Computed values

reaction CO* → C* + O* on Mo(110) precovered with 2.3 acac per nm², 1.75 nm² cell, acac: acetylacetonate by rev-vdW-DF2 (remark: the layer has a lower arrangement that the search missed) → dTS(C-O), breaking bond 1.75 Å, imaginary frequency of the transition state (magnitude, rigid slab) 498 cm-1, q_ads(TS), net Bader charge -1.82 e, ZPE correction to the forward barrier -0.04 eV
surface reaction CH3OH(ads) → CH3(ads) + OH(ads) on CH2CHCH2-covered Rh(111) (3.0 CH2CHCH2 per nm²), supercell area of 1.01 nm² by rev-vdW-DF2 (remark: a lower path, on which other bonds change too, may exist) → dTS(C-O), breaking bond 1.95 Å, imaginary frequency of the transition state (magnitude, rigid slab) 593 cm-1, q_ads(TS), net Bader charge -0.20 e, ZPE correction to the forward barrier -0.09 eV